DFT results

1. ZrSi2 (Cmcm), C trapped at a vacancy of Si, the lowest of the inequivalent Si sites, C next to 2 Si: r²SCAN+rVV10 on rescaled r²SCAN geometries (remark: not checked against measurements) vacancy trapping energy of interstitial carbon neglecting zero-point energy (positive when trapping is favorable) 1.65 eV, energy released when the vacancy captures an interstitial C atom (positive if exothermic, with r²SCAN zero-point correction) 1.71 eV